First-principles data

At the DFT (LDA) level, OsO2F4 (space group P61) shows a theoretical energy band gap of 2.04 eV. According to DFT-HSE06, WTi2Si2C5 (space group R3m) (remark: doubtful: it includes the strain energy of another functional's geometry) has a ΔHf of 0.01 eV/atom. According to DFT-PBEsol, Fe7Ti6 (space group R-3m, #166) has a magnetic moment per atom of 0.39 μ_B/atom. At the PET-MAD-S 1.6 (machine-learned potential) level, ZrIr2SiGe (space group I4mm) (-4.5% uniaxial strain along [001], other dimensions held) shows a strain energy Es of 40.16 meV per atom and a uniaxial stress σ (positive in tension) of -17.97 GPa. According to DFT-HSE06, Al4Co5Ta (space group P4/mmm, #123) (at 12 GPa) has a theoretical energy band gap of 0.00 eV. At the r2SCAN+D3(BJ)-ATM level, RuKO3 (space group P21/c, #14) (+1% (001) biaxial strain) shows a magnetic moment per atom of 0.20 μ_B/atom. At the DFT-r2SCAN level, Cr2HgO4 (space group I41/amd, #141) (-3% (100) biaxial strain) shows a theoretical energy band gap of 0.94 eV. According to DFT-HSE06, Ti2Ru2CoCuAl2 (space group P-4m2) (P-4m2 order with 67% unlike pairs) (remark: doubtful: it includes the strain energy of another functional's geometry) has an energy relative to the P-4m2 ordering with 100% unlike pairs of -23.74 meV per atom. At the DFT (LDA) level, CdMg3F8 (space group Cmmm, #65) (+1.5% (100) biaxial strain) shows a strain energy Es of 3.723 meV per atom and a ⟨σ∥⟩ (tension positive) of 3.286 GPa. At the r2SCAN+rVV10 level, MoLi2Te4 (space group I-42m, #121) (at 4 GPa) shows a theoretical energy band gap of 0.00 eV. At the DFT-r2SCAN level, CaSrSb (space group I4/mmm, #139) shows a mean atomic volume of 34.7 A^3/atom. At the PBEsol+DMFT level, VNiCo4S8 (space group R3m, #160) (+2% (0001) biaxial strain) shows a largest lasting magnetic moment of any d shell in the paramagnetic regime of 1.656 Bohr magnetons and a max. d-shell μ_inst of 1.970 Bohr magnetons. According to DFT-HSE06, Sc2SSe2 (space group C2/m, #12) has a theoretical smallest direct gap of 2.390 eV. At the MACE-MPA-0 (machine-learned potential) level, W3NP (space group I4/mcm) (remark: without LO-TO splitting) shows an ω_max(Γ) of 564 cm⁻¹. At the PET-OMat-S (machine-learned potential) level, Cu3CoFe4B4 (space group Amm2, #38) shows a bulk elastic modulus of 198 GPa. At the DFT-PBEsol level, Ni5CuAg2Ru4 (space group Cm, #8) (Cm ordering, 22% unlike pairs) shows a mean atomic volume of 12.7 A^3/atom.